| Crystal | Symmetry | Case | Theory | Result |
|---|---|---|---|---|
| triclinic InZnAgS3 | P1 | - | HSE06 hybrid DFT | strong-absorption onset (α = 10 μm⁻¹) 3.380 eV; reflectivity R(λ = 589 nm) 19.54 %; optical constant n at 589 nm 2.578; absorption index k at 589 nm 0.118; optical constant n at 193 nm 2.633; absorption index k at 193 nm 1.254 |
| monoclinic V2AgLi5S6Se2 | Cm | - | r2SCAN meta-GGA | strong-absorption onset (α = 10 μm⁻¹) 2.493 eV; reflectivity R(λ = 589 nm) 20.82 %; optical constant n at 589 nm 2.629; absorption index k at 589 nm 0.333; optical constant n at 193 nm 1.498; absorption index k at 193 nm 0.339 |
| rhombohedral Sn3GeO6 | R3 | - | r2SCAN+rVV10 | strong-absorption onset (α = 10 μm⁻¹) 3.322 eV; reflectivity R(λ = 589 nm) 14.52 %; optical constant n at 589 nm 2.232; absorption index k at 589 nm 0.000; optical constant n at 193 nm 1.830; absorption index k at 193 nm 0.781 |
| CsRb2Au3Sb2 | C2/m | - | DFT (PBEsol) | strong-absorption onset (α = 10 μm⁻¹) 1.674 eV; reflectivity R(λ = 589 nm) 43.73 %; optical constant n at 589 nm 3.977; absorption index k at 589 nm 1.872; optical constant n at 193 nm 1.179; absorption index k at 193 nm 1.380 |
| orthorhombic Al5Ga2InN8 | C222 | point defect Al_Ga[0], supercell of 32 atoms | N12 | strong-absorption onset (α = 10 μm⁻¹) 4.008 eV; reflectivity R(λ = 589 nm) 16.38 %; optical constant n at 589 nm 2.360; absorption index k at 589 nm 0.000; optical constant n at 193 nm 2.788; absorption index k at 193 nm 1.254 |
| monoclinic InAl2GaMg2O8 | Cm | - | r2SCAN meta-GGA | strong-absorption onset (α = 10 μm⁻¹) 4.879 eV; reflectivity R(λ = 589 nm) 8.563 %; optical constant n at 589 nm 1.827; absorption index k at 589 nm 0.000; optical constant n at 193 nm 1.998; absorption index k at 193 nm 0.267 |
| rhombohedral ditin trioxide (Sn2O3) | R-3 | - | MVS | strong-absorption onset (α = 10 μm⁻¹) 3.200 eV; reflectivity R(λ = 589 nm) 14.70 %; optical constant n at 589 nm 2.244; absorption index k at 589 nm 0.000; optical constant n at 193 nm 1.680; absorption index k at 193 nm 0.700 |
| monoclinic InAl2Cu4BS8 | C2 | - | rMS-RPBEl | strong-absorption onset (α = 10 μm⁻¹) 2.658 eV; reflectivity R(λ = 589 nm) 24.99 %; optical constant n at 589 nm 2.993; absorption index k at 589 nm 0.129; optical constant n at 193 nm 2.571; absorption index k at 193 nm 1.597 |
| monoclinic Zn3Mg3Hg2Cd2Se10 | Pm | - | r2SCAN meta-GGA | strong-absorption onset (α = 10 μm⁻¹) 2.877 eV; reflectivity R(λ = 589 nm) 20.58 %; optical constant n at 589 nm 2.637; absorption index k at 589 nm 0.231; optical constant n at 193 nm 2.044 |
| Ga2Al2BP5 | Cm | - | DFT-LDA | strong-absorption onset (α = 10 μm⁻¹) 2.979 eV; reflectivity R(λ = 589 nm) 32.42 %; optical constant n at 589 nm 3.644; absorption index k at 589 nm 0.062; optical constant n at 193 nm 1.296; absorption index k at 193 nm 2.864 |
| trigonal Ag3FrS2 | P-3m1 | - | DFT (PBEsol) | strong-absorption onset (α = 10 μm⁻¹) 2.403 eV; reflectivity R(λ = 589 nm) 23.31 %; optical constant n at 589 nm 2.866; absorption index k at 589 nm 0.031; optical constant n at 193 nm 1.531; absorption index k at 193 nm 0.809 |
| triclinic SnGeSe2Te2 | P1 | - | HLE16 | strong-absorption onset (α = 10 μm⁻¹) 1.441 eV; reflectivity R(λ = 589 nm) 30.68 %; optical constant n at 589 nm 2.921; absorption index k at 589 nm 1.216; optical constant n at 193 nm 1.492; absorption index k at 193 nm 1.681 |
| monoclinic Sn3Sr2O8 | C2/m | - | r2SCAN meta-GGA | strong-absorption onset (α = 10 μm⁻¹) 4.511 eV; reflectivity R(λ = 589 nm) 9.623 %; optical constant n at 589 nm 1.899; absorption index k at 589 nm 0.000; optical constant n at 193 nm 2.109; absorption index k at 193 nm 0.381 |
| monoclinic Ni4CaSrF12 | C2/m | - | r2SCAN meta-GGA | strong-absorption onset (α = 10 μm⁻¹) 6.316 eV; reflectivity R(λ = 589 nm) 4.268 %; optical constant n at 589 nm 1.521; absorption index k at 589 nm 0.000; optical constant n at 193 nm 1.888; absorption index k at 193 nm 0.210 |
| orthorhombic Sr2TeSe5 | Cmm2 | - | DFT (PBEsol) | strong-absorption onset (α = 10 μm⁻¹) 1.553 eV; reflectivity R(λ = 589 nm) 48.24 %; optical constant n at 589 nm 5.086; absorption index k at 589 nm 1.506; optical constant n at 193 nm 1.546; absorption index k at 193 nm 1.807 |
| MgZnAg4Si2S8 | Amm2 | - | HSE06 hybrid DFT | strong-absorption onset (α = 10 μm⁻¹) 4.144 eV; reflectivity R(λ = 589 nm) 16.12 %; optical constant n at 589 nm 2.342; absorption index k at 589 nm 0.000; optical constant n at 193 nm 2.498; absorption index k at 193 nm 1.280 |